Crystal  System  Method  On-site force constant of Br (softest direction) [eV/Å²]  On-site force constant of Br (intermediate direction) [eV/Å²]  On-site force constant of Br (stiffest direction) [eV/Å²]
OZn  bromine at the oxygen position (Br$_\text{O}$), charge +1  GGA-PBEsol  7.8  7.9  7.9